Calculated properties

| compound | space group | case | theory | remark | result | experiment |
|---|---|---|---|---|---|---|
| Al4Ag5 | I4/mmm, tetragonal | - | EAM (force field) | - | lowest zone-centre optic mode frequency (negative when imaginary) 88.25 cm^-1 | - |
| CoRhMoTa | Fmmm, orthorhombic | - | GAM | - | DOS within ~0.4 eV of EF 0.951 states/eV per atom; excess enthalpy over a mechanical mixture of Pmmm Mo2RhCo and Pmmm Ta2RhCo -10.89 meV atom⁻¹ | - |
| Bi2TiZr6 | P-62m, hexagonal | - | r2SCAN+SOC | - | enthalpy of formation -0.28 eV atom⁻¹ | - |
| Heusler MnCo2Si | Fm-3m | - | BEEF-vdW | - | DOS within ~0.4 eV of EF 0.345 states/eV per atom; spin polarisation in the vicinity of the Fermi level 83.47 %; largest local spin magnetic moment μ_spin 3.014 Bohr magnetons | ordered moment = 3.6 μB (L21, for Mn) |
| (0001)-oriented GeSi5 surface | R32, rhombohedral | 12.7 Å film, hydrogen-capped | PBEsol | - | surface energy γ relative to the bulk crystal and gas-phase H2 0.187 J/m2 | - |
| Pt3SnS4Se4 | Cm, monoclinic | neutral S antisite on the Pt site (next to 3 S and 3 Se), 36-atom cell | rVV10 | - | average nearest-neighbor outward relaxation at the defect site 0.088 angstrom; maximum host-atom displacement Δr_max 0.209 angstrom | - |
| Pd3Tl2S2 | R-3m | - | HSE06 | - | bulk modulus B0 58 GPa | - |
| HfTe3Se | Ama2, orthorhombic | - | PBEsol | - | enthalpy of formation -0.58 eV atom⁻¹ | - |
| (100)-oriented ZnSe surface | Pmmn, orthorhombic | 4.0 Å film | HSE03 | - | calculated Eg (direct) 3.274 eV | bulk ZnSe (F-43m): band gap = 2.58 eV (298 K) |
| (10-10)-oriented WV2 surface | P6_3/mmc, hexagonal | 12.7 Å film | r2SCAN | - | DOS within ~0.2 eV of EF 0.852 states/eV per atom | - |
| AlNbC2 | R-3m | (11-20) surface, 6.2 Å film | PBEsol | - | γ_surf 2.85 J/m2 | - |
| HfTi2Te6 | P-31m | sheet, 1 layer | rVV10 | doubtful | DOS within ~0.2 eV of EF 0.535 states/eV per atom | - |
| Sn2CdPbSe4 | Cccm, orthorhombic | - | r2SCAN | - | enthalpy of formation -0.51 eV atom⁻¹ | - |
| VHf3C4 | Pm-3m, cubic | Zr dopant on a Hf site, 1 in 12 | LDA | - | DOS within ~0.4 eV of EF 0.373 states/eV per atom | - |
| Pb8Se5Te3 | C2/m, monoclinic | As dopant on a Te site (site 1 of 2), 1 in 9 | r2SCAN+rVV10 | - | substitution energy 1.40 eV | - |
| Al3Zn9Mo2 | P-3m1, trigonal | neutral Zn antisite on the Mo site, 42-atom cell, from the pure elements | r2SCAN+D3(BJ) | doubtful: it includes the strain energy of another functional's geometry | E_form 2.39 eV | - |
| Ge4S2SeTe | Cc, monoclinic | Bi dopant on a Te site, 1 in 4 | r2SCAN+rVV10 | - | cell parameter a 7.634 angstrom; b 22.52 angstrom; length of lattice vector c 5.897 angstrom; ⟨dNN⟩ (dopant site, 3-fold coordination) 2.824 angstrom; atomic volume change ΔΩ/Ω0 0.472 % | - |
| Cu4Al3 | R-3 | - | r2SCAN | - | DOS within ~0.4 eV of EF 0.172 states/eV per atom; VRH shear modulus G 49.01 GPa; aggregate Young's modulus Y (VRH) 131.8 GPa; second-order elastic constant C11 264.5 GPa; second-order elastic constant C12 97.36 GPa; second-order elastic constant C13 62.97 GPa | - |
| Pd2SrSb2 | - | (100)-oriented film, about 14 Å thick, with Ni for the outermost Pd | r2SCAN | - | vacuum work function 3.97 eV | - |
| Cs2PdBi2 | C2/c | Ba substituting for Cs (18-fold site), 1 in 12 | PBEsol | - | substitution energy -0.53 eV | - |
| Al2In3P3Sb2 | Imm2, orthorhombic | - | PBEsol | - | average electron effective mass 0.07 m_0 | - |
| HfTe3 | P21/m | Bi substituting for Hf, 1 in 8 | r2SCAN | - | DOS within ~0.4 eV of EF 0.324 states/eV per atom | - |
| double perovskite NaCs2SbCl6 | Fm-3m, cubic | - | DSH | - | calculated largest eigenvalue gap in the neighborhood of the Fermi level 5.379 eV; calculated HOMO-LUMO gap 5.379 eV | - |
| AlZnCuY3Mg3 | P-6, hexagonal | - | vdW-DF3-opt2 | - | DOS within ~0.4 eV of EF 0.791 states/eV per atom | - |